{"compound": "Hf4Se7S", "space_group": "Cm", "method": "DFT-r2SCAN", "hole eff. mass (directional harmonic avg.) [m₀]": 0.290}
{"compound": "Au2BaSe4Si", "space_group": "I222, orthorhombic", "method": "DFT-PBEsol", "hole eff. mass (directional harmonic avg.) [m₀]": 0.321, "modulus of rigidity (Hill average) [GPa]": 9.65, "isotropic Young's modulus in the Voigt–Reuss–Hill (VRH) scheme [GPa]": 26.40, "ν_VRH": 0.368, "longitudinal wave velocity of the polycrystalline aggregate [km/s]": 2.588, "aggregate shear-wave velocity VS [km/s]": 1.183}